formula	case	method	remark	minimum interatomic distance between O of the adsorbed molecule and Hf of the substrate surface [angstrom]	minimum interatomic distance between H of the adsorbed molecule and O of the substrate surface [angstrom]	largest relative O–H bond length change (elongation) in the adsorbed molecule [%]	net Bader charge of the adsorbed molecule [e]
amorphous HfO2 surface bearing 6.7 OH groups per nm²	benzoic acid adsorbed, simulation cell cross-section 1.19 nm²	r2SCAN+rVV10	one patch of a glass that a learned potential made	2.29	1.55	6	-0.03